monoclinic Hf2Y2N3(20-1) surface (#12) by r²SCAN -> surface formation energy 1.91 J/m2
orthorhombic Sn7Ti3O20(100) surface (#65) by r²SCAN -> surface formation energy 1.11 J/m2